{"compound": "K₂NiRuO₆", "space_group": "Fm3̄m, no. 225", "method": "r²SCAN+rVV10", "total magnetic moment per atom [Bohr magnetons per atom]": 0.00}
{"compound": "CoTiNb₂S₆", "space_group": "P6₃22, no. 182", "method": "r²SCAN", "total magnetic moment per atom [Bohr magnetons per atom]": 0.14}
{"compound": "IrSbAs", "space_group": "P21/c", "method": "r²SCAN", "total magnetic moment per atom [Bohr magnetons per atom]": 0.00}
{"compound": "Li6GaSi", "space_group": "R3m", "method": "r²SCAN", "remark": "the magnetic order is undecided", "total magnetic moment per atom [Bohr magnetons per atom]": 0.05}
{"compound": "Cs₂FeF₆", "space_group": "I4/mmm, no. 139", "method": "GGA-PBE", "total magnetic moment per atom [Bohr magnetons per atom]": 0.22}
{"compound": "PaCl₄F", "space_group": "I4/m, no. 87", "method": "r²SCAN+rVV10", "total magnetic moment per atom [Bohr magnetons per atom]": 0.00}
{"compound": "BaCrSb₃", "space_group": "Cmcm, no. 63", "method": "GGA-PBE", "total magnetic moment per atom [Bohr magnetons per atom]": 0.00}
{"compound": "Hf₄Os₂Ir₅Ge₆", "space_group": "I4/mmm, no. 139", "method": "r²SCAN", "total magnetic moment per atom [Bohr magnetons per atom]": 0.00}
{"compound": "SrPd₂AuZn₂", "space_group": "Imma, no. 74", "method": "r²SCAN", "total magnetic moment per atom [Bohr magnetons per atom]": 0.00}
{"compound": "Cs₃Zn₄Sb₅O₁₈", "space_group": "P321, no. 150", "method": "r²SCAN+rVV10", "total magnetic moment per atom [Bohr magnetons per atom]": 0.00}
{"compound": "LiNiF₃", "space_group": "Pnma, no. 62", "method": "DFT-LDA", "total magnetic moment per atom [Bohr magnetons per atom]": 0.00}
{"compound": "LaY2C4S", "space_group": "Immm", "method": "r²SCAN", "total magnetic moment per atom [Bohr magnetons per atom]": 0.00}
{"compound": "Y₃MnAl₃Ge₂", "space_group": "P6̄2m, no. 189", "method": "GGA-PBE", "total magnetic moment per atom [Bohr magnetons per atom]": 0.00}
{"compound": "(H₃O)Cl₃", "space_group": "R3m, no. 160", "method": "r²SCAN+rVV10", "total magnetic moment per atom [Bohr magnetons per atom]": 0.00}
{"compound": "CrGeO₄", "space_group": "I4₁md, no. 109", "method": "HSE", "total magnetic moment per atom [Bohr magnetons per atom]": 0.33}
{"compound": "LuRh₄Zn₃", "space_group": "Cmmm, no. 65", "method": "r²SCAN", "total magnetic moment per atom [Bohr magnetons per atom]": 0.00}
{"compound": "Cd₃Co₃Fe₂O₁₂", "space_group": "Ia3̄d, no. 230", "method": "r²SCAN+U", "total magnetic moment per atom [Bohr magnetons per atom]": 0.95}
{"compound": "Cs₅GdS₄", "space_group": "P4̄2₁c, no. 114", "method": "GGA-PBE", "total magnetic moment per atom [Bohr magnetons per atom]": 0.70}
{"compound": "YbHfTa₂Ge₂", "space_group": "P4mm, no. 99", "method": "r²SCAN", "remark": "the magnetic order is undecided", "total magnetic moment per atom [Bohr magnetons per atom]": 0.19}
{"compound": "MnVCl₆", "space_group": "C2, no. 5", "method": "r²SCAN+U", "total magnetic moment per atom [Bohr magnetons per atom]": 0.75}
{"compound": "Lu₂WO₆", "space_group": "P4₂/mnm, no. 136", "method": "GGA-PBE", "total magnetic moment per atom [Bohr magnetons per atom]": 0.00}
{"compound": "NaRh3B2", "space_group": "P6/mmm", "method": "r²SCAN", "total magnetic moment per atom [Bohr magnetons per atom]": 0.00}
{"compound": "K₄CrSe₂Cl₃", "space_group": "R3̄m, no. 166", "method": "r²SCAN+rVV10", "remark": "the magnetic order is undecided", "total magnetic moment per atom [Bohr magnetons per atom]": 0.30}
{"compound": "NdInF6", "space_group": "Imma", "method": "GGA-PBE", "remark": "4f moments left out", "total magnetic moment per atom [Bohr magnetons per atom]": 0.00}
{"compound": "Na₂CuFeO₄", "space_group": "P2₁/m, no. 11", "method": "r²SCAN+U", "total magnetic moment per atom [Bohr magnetons per atom]": 0.00}
{"compound": "LaMgIn", "space_group": "P6̄2m, no. 189", "method": "r²SCAN", "total magnetic moment per atom [Bohr magnetons per atom]": 0.00}
{"compound": "PrPdSb₂", "space_group": "P4/nmm, no. 129", "method": "r²SCAN+rVV10", "remark": "4f moments left out", "total magnetic moment per atom [Bohr magnetons per atom]": 0.00}
{"compound": "KNiFeF₆", "space_group": "P4mm, no. 99", "method": "r²SCAN+U", "total magnetic moment per atom [Bohr magnetons per atom]": 0.00}
{"compound": "Sm2Th3O9", "space_group": "I-4m2", "method": "r²SCAN", "remark": "4f moments left out", "total magnetic moment per atom [Bohr magnetons per atom]": 0.00}
{"compound": "orthorhombic inverse perovskite Sr₃SiO", "method": "r²SCAN+rVV10", "total magnetic moment per atom [Bohr magnetons per atom]": 0.00}
{"compound": "K₃Lu(O₂)₃", "space_group": "R32, no. 155", "method": "HSE", "total magnetic moment per atom [Bohr magnetons per atom]": 0.00}
{"compound": "Na₂PdBr₆", "space_group": "I4/m, no. 87", "method": "r²SCAN+rVV10", "total magnetic moment per atom [Bohr magnetons per atom]": 0.00}